Computed values

* diamond cubic Si, complex of a substitutional Ga dopant and a substitutional Sn dopant, charge 0, spin 1/2, about C3v symmetry, nucleus: Ga with 3 Si at 2.36 to 2.37 Å and 1 Sn at 2.66 Å, part of the defect, 2.66 Å from the atom with the most spin: r2SCAN on HSE06 geometries (remark: probably depends on the cell's size) net unpaired spin inside the atomic Voronoi polyhedron 0.105 electrons